{"formula": "low-density a-InGaZnO₄ (ρ = 5.24 g/cm³)", "case": "O atom (bonded to 1 Ga and 3 Zn; to 1 Ga and 2 Zn without the defect; 3.77 Å from the defect) at interstitial H (charge +1; as a hydroxyl; nearest metals Ga at 2.4 Å, Zn at 2.5 Å, In at 2.9 Å, Zn at 2.9 Å and Zn at 3.0 Å)", "xc": "LAK on r²SCAN geometries", "remark": "such values missed their lab check; a learned potential made the glass; includes a lasting rearrangement of the glass", "C_Q(¹⁷O) [MHz]": -4.30}